DFT results

We ran r²SCAN on an O<sub>5</sub>Pb<sub>3</sub>Ti(101) slab (P2<sub>1</sub>, monoclinic) and found that its E<sub>vac</sub> − E<sub>VBM</sub> is 5.5 eV.